Calculated properties

Formula  Symmetry  Case  Method  Remark  Ionization potential (IP) [eV]
Tl2ZnSiTe4  I-42m  (100)-oriented surface, 16.7 Å thin film  GGA-PBEsol  -  5.2
LiCdBO3  P-1  (110) surface, 13.1 Å film  r2SCAN meta-GGA  -  5.4
InBN2  I-42d  (110)-oriented surface, 6.3 Å thin film  HSE06 hybrid DFT  -  5.4
GaTaO4  Pbcn  (010) surface, 17.4 Å film  GGA-PBEsol  -  7.0
CaAg2S2 (calcium silver sulfide)  P-3m1  (11-20)-oriented surface, 10.3 Å thin film  r2SCAN+SOC  -  4.9
Ga2Al3P3Sb2  Imm2  (100) surface, 8.1 Å film  TASK  -  5.5
Pb3Sn2Se5 (lead tin selenide)  R-3m  (11-20)-oriented surface, 8.5 Å thin film  SCAN  -  4.6
MgPtO3 (magnesium platinum oxide)  R3c  (11-20)-oriented surface, 10.3 Å thin film  r2SCAN meta-GGA  -  6.2
InSnI3 (indium tin iodide)  C2/m  (110)-oriented surface, 12.9 Å thin film  SOGGA  -  5.5
Cd3Hg2S3Se2  C2  (100)-oriented surface, 14.1 Å thin film  HSEsol  -  6.5
CsLiSeO4  F-43m  (110)-oriented surface, 14.4 Å thin film  GGA-PBEsol  -  6.6
HgIn4P4S  R3m  (11-20)-oriented surface, 6.2 Å thin film  r2SCAN meta-GGA  -  5.5
RbMgMnCl6 (rubidium magnesium manganese chloride)  C2  (100)-oriented surface, 6.5 Å thin film  GGA-PBEsol  -  6.9
Ba2PI  R-3m  (11-20)-oriented surface, 4.7 Å thin film  GGA-PBEsol  -  3.1
W2MoS4Te2  -  neutral V_S (site 4 of 4) in a sheet, 27-atom simulation cell  r2SCAN meta-GGA  doubtful  4.5
BeZn3S2Se2  R3m  (11-20)-oriented surface, 3.8 Å thin film  SG4  -  6.0